Calculated properties

1. tetragonal K₂BeSnSe₄ [I-4, no. 82]: r2SCAN+rVV10 per-atom electron population of the occupied K(3p) states 6.0, occupied K 3p band center relative to the valence band maximum -13.35 eV, per-atom electron population of the occupied Sn(5s) states 1.3, occupied Sn 5s band center relative to the valence band maximum -7.68 eV, per-atom electron population of the occupied Sn(5p) states 2.1, per-atom electron population of the occupied Se(4p) states 4.7
2. orthorhombic TlAuPuSe₃ [Cmcm, no. 63]: r2SCAN+rVV10 per-atom electron population of the occupied Pu(5f) states 5.2, occupied Pu 5f band center relative to the valence band maximum -1.47 eV, per-atom electron population of the occupied Se(4p) states 4.4, occupied Se 4p band center relative to the valence band maximum -2.60 eV
3. rhombohedral C₆H₃₈B₂MgN₁₈ [R-3, no. 148]: r2SCAN+rVV10 per-atom electron population of the occupied H(1s) states 0.6, occupied H 1s band center relative to the valence band maximum -5.64 eV
4. tetragonal CuMnFeTe₄ [P4₁22, no. 91]: r²SCAN per-atom electron population of the occupied Te(5s) states 1.9, Te 5s-band center vs. E_F (occupied states) -11.50 eV, per-atom electron population of the occupied Te(5p) states 4.5, Te 5p-band center vs. E_F (occupied states) -3.13 eV
5. Ti2VPd8 [C2/m]: r²SCAN per-atom electron population of the occupied Ti(3d) states 2.7, Ti 3d-band center vs. E_F (occupied states) -2.58 eV, per-atom electron population of the occupied V(3d) states 3.7, V 3d-band center vs. E_F (occupied states) -1.62 eV, per-atom electron population of the occupied Pd(4d) states 9.3, Pd 4d-band center vs. E_F (occupied states) -3.29 eV
6. orthorhombic Ag₃Te₂Se [Immm, no. 71]: r²SCAN per-atom electron population of the occupied Se(4p) states 4.7, Se 4p-band center vs. E_F (occupied states) -2.73 eV
7. Ca2GaSn4 [I4/mmm]: r²SCAN per-atom electron population of the occupied Ga(4s) states 1.6, Ga 4s-band center vs. E_F (occupied states) -5.22 eV, per-atom electron population of the occupied Ga(4p) states 2.1, Ga 4p-band center vs. E_F (occupied states) -2.76 eV, per-atom electron population of the occupied Sn(5s) states 1.6, Sn 5s-band center vs. E_F (occupied states) -6.97 eV
8. orthorhombic Cr₅Rh₆Sn [Immm, no. 71]: r²SCAN per-atom electron population of the occupied Sn(5p) states 2.8, Sn 5p-band center vs. E_F (occupied states) -4.06 eV
9. tetragonal ZrIrAl₅ [P4/mmm, no. 123]: r²SCAN per-atom electron population of the occupied Zr(4d) states 3.5, Zr 4d-band center vs. E_F (occupied states) -2.74 eV, per-atom electron population of the occupied Ir(5d) states 8.3, Ir 5d-band center vs. E_F (occupied states) -4.01 eV, per-atom electron population of the occupied Al(3p) states 2.1, Al 3p-band center vs. E_F (occupied states) -4.08 eV
10. tetragonal Mn₂AsO₆ [P4₂/mnm, no. 136]: r2SCAN+U per-atom electron population of the occupied Mn(3d) states 4.8, Mn 3d-band center vs. E_F (occupied states) -4.96 eV, per-atom electron population of the occupied As(4s) states 0.7, As 4s-band center vs. E_F (occupied states) -11.22 eV, per-atom electron population of the occupied As(4p) states 1.1, As 4p-band center vs. E_F (occupied states) -7.35 eV
11. cubic Ti₂RhGa [F-43m, no. 216]: r²SCAN per-atom electron population of the occupied Ga(4p) states 2.7, Ga 4p-band center vs. E_F (occupied states) -2.92 eV
12. chalcopyrite CuGaS₂: r²SCAN per-atom electron population of the occupied Cu(3d) states 9.8, occupied Cu 3d band center relative to the valence band maximum -1.81 eV, per-atom electron population of the occupied Ga(4s) states 1.0, occupied Ga 4s band center relative to the valence band maximum -8.64 eV, per-atom electron population of the occupied Ga(4p) states 1.7, per-atom electron population of the occupied S(3p) states 4.7